Crystal  Symmetry  Case  Theory  Result
In3GaTeS3  Pm  +0.5% biaxial strain in the (001) plane  DFT (PBEsol)  computed lowest direct bandgap 1.162 eV
CS14  R-3m  at 1.5 GPa  rev-vdW-DF2  directional harmonic mean hole mass ⟨1/m_h*⟩⁻¹ 3.063 m_0